FeOCl, nanosheet by HSE06 (remark: not the ground state) → highest spin moment of any atom 4.183 μB
LiFeSe2O8 (C2/m) by r2SCAN → highest spin moment of any atom 4.170 μB